First-principles data

InZrSe3 in R-3 | r²SCAN | density: 4.73 g/cm³ | energy above the convex hull of competing phases: 94 meV atom⁻¹ | cohesive energy E_c: 4.26 eV/atom
GeSi2Sb in R-3m | r²SCAN+D4 | density: 4.17 g/cm³ | energy above the convex hull of competing phases: 74 meV atom⁻¹
Cu3AsS3 in R3c | r²SCAN+rVV10 | density: 4.88 g/cm³ | energy above the convex hull of competing phases: 72 meV atom⁻¹ | cohesive energy E_c: 3.75 eV/atom; vs observed: Cu3AsS3 (I-43m): density = 4.5 g/cm³ (approximate)
Os2TaAl in Fm-3m | r²SCAN | density: 16.49 g/cm³ | energy above the convex hull of competing phases: -185 meV atom⁻¹ | cohesive energy E_c: 7.60 eV/atom | DOS at the Fermi level: 0.03 per eV per atom
BeTe in F-43m | r²SCAN | density: 4.99 g/cm³ | energy above the convex hull of competing phases: -469 meV atom⁻¹; vs observed: density = 5.09 g/cm³ (zincblende, calculated (X-ray) density)
NaSrCa2Nb4O12 in Pm | r²SCAN | density: 5.07 g/cm³ | energy above the convex hull of competing phases: 30 meV atom⁻¹ | cohesive energy E_c: 6.35 eV/atom | DOS at the Fermi level: 0.25 per eV per atom
MgInGaTe2Se2 in R3m | r²SCAN+rVV10 | density: 5.06 g/cm³ | energy above the convex hull of competing phases: 8 meV atom⁻¹ | cohesive energy E_c: 3.33 eV/atom
KHfTe2 in R-3m | r²SCAN | density: 6.32 g/cm³ | energy above the convex hull of competing phases: 50 meV atom⁻¹ | cohesive energy E_c: 3.99 eV/atom | DOS at the Fermi level: 0.51 per eV per atom
LiBaMgGaS4 in I-4 | r²SCAN | density: 3.30 g/cm³ | energy above the convex hull of competing phases: 30 meV atom⁻¹ | cohesive energy E_c: 4.09 eV/atom
NaAl(CN2)2 in Pnma | r²SCAN+rVV10 | density: 2.18 g/cm³ | energy above the convex hull of competing phases: 68 meV atom⁻¹ | cohesive energy E_c: 5.52 eV/atom
Bi4As4O11S in P-1 | r²SCAN+D4 | density: 6.92 g/cm³ | energy above the convex hull of competing phases: 38 meV atom⁻¹
Li3Ti3Ta2Co5Ge5 in C2 | r²SCAN+rVV10 | density: 8.39 g/cm³ | energy above the convex hull of competing phases: 4 meV atom⁻¹ | cohesive energy E_c: 5.03 eV/atom
silver(I,III) oxide (AgO) in P2/c | r²SCAN | density: 7.04 g/cm³ | energy above the convex hull of competing phases: 57 meV atom⁻¹ | cohesive energy E_c: 2.95 eV/atom | DOS at the Fermi level: 0.47 per eV per atom; vs observed: AgO (P21/c): density = 7.483 g/cm³ (298 K)
NiPtS2 in Pmna | r²SCAN | density: 7.67 g/cm³
Sr2Pt7AlAs3 in I-4m2 | r²SCAN | density: 12.32 g/cm³ | energy above the convex hull of competing phases: 27 meV atom⁻¹ | cohesive energy E_c: 5.12 eV/atom | DOS at the Fermi level: 0.33 per eV per atom
Os2TiAl in P4/mmm | r²SCAN | density: 13.43 g/cm³ | energy above the convex hull of competing phases: 9 meV atom⁻¹ | cohesive energy E_c: 6.78 eV/atom | DOS at the Fermi level: 0.57 per eV per atom
La3CrS6 in Pnnm | r²SCAN | density: 4.84 g/cm³ | energy above the convex hull of competing phases: 23 meV atom⁻¹ | cohesive energy E_c: 5.44 eV/atom
HfTaMoTc in F-43m | r²SCAN | density: 13.63 g/cm³ | energy above the convex hull of competing phases: 67 meV atom⁻¹ | cohesive energy E_c: 6.85 eV/atom | DOS at the Fermi level: 0.71 per eV per atom
PdBr2 in Pnnm | r²SCAN | density: 5.12 g/cm³ | energy above the convex hull of competing phases: 25 meV atom⁻¹ | cohesive energy E_c: 2.66 eV/atom; vs observed: PdBr2 (P21/c): cohesive energy = 2.47 eV per atom (heats of formation); PdBr2 (amorphous): density = 5.173 g/cm³ (288 K)
MnAlGe in I4mm, no spin | r²SCAN | density: 6.70 g/cm³ | cohesive energy E_c: 3.61 eV/atom; vs observed: MnAlGe (tetragonal, P4/nmm): density = 5.65 g/cm³
Fe3Co3Ga2 in Pmmm | r²SCAN | density: 8.55 g/cm³ | energy above the convex hull of competing phases: 61 meV atom⁻¹ | cohesive energy E_c: 4.39 eV/atom | DOS at the Fermi level: 0.36 per eV per atom
BaCaMgWN4 in P21/m | r²SCAN | density: 5.91 g/cm³ | cohesive energy E_c: 5.26 eV/atom
La2Mn3Cu9P7 in P-6 | r²SCAN | density: 6.58 g/cm³ | energy above the convex hull of competing phases: -20 meV atom⁻¹ | cohesive energy E_c: 4.22 eV/atom | DOS at the Fermi level: 0.07 per eV per atom
Y2Sc2Te2Se3S2 in P-1 | r²SCAN | density: 4.76 g/cm³ | cohesive energy E_c: 4.93 eV/atom
Rb2Cu2TiTe4 in P42/mcm | r²SCAN+rVV10 | density: 5.24 g/cm³ | energy above the convex hull of competing phases: -50 meV atom⁻¹ | cohesive energy E_c: 3.59 eV/atom
TiNbO3N in Amm2 | r²SCAN+U | density: 5.00 g/cm³ | energy above the convex hull of competing phases: 92 meV atom⁻¹
Zr3SeS5 in Pmn21 | r²SCAN+rVV10 | density: 4.05 g/cm³ | energy above the convex hull of competing phases: 25 meV atom⁻¹ | cohesive energy E_c: 5.74 eV/atom
AlSiB3N3Te in P-3 | r²SCAN | density: 2.82 g/cm³ | energy above the convex hull of competing phases: 57 meV atom⁻¹ | cohesive energy E_c: 5.82 eV/atom
HfTaNb2C3N in P4/mmm | r²SCAN | density: 10.89 g/cm³ | energy above the convex hull of competing phases: 23 meV atom⁻¹ | cohesive energy E_c: 7.82 eV/atom | DOS at the Fermi level: 0.37 per eV per atom
Ti3O4F in Immm | r²SCAN | density: 4.40 g/cm³ | energy above the convex hull of competing phases: 11 meV atom⁻¹ | cohesive energy E_c: 6.52 eV/atom | DOS at the Fermi level: 0.43 per eV per atom
CdSc2S4 thiospinel | r²SCAN+rVV10 | density: 3.55 g/cm³ | energy above the convex hull of competing phases: -22 meV atom⁻¹ | cohesive energy E_c: 4.98 eV/atom
rutile iron dioxide | r²SCAN | density: 4.94 g/cm³ | energy above the convex hull of competing phases: -11 meV atom⁻¹ | cohesive energy E_c: 4.87 eV/atom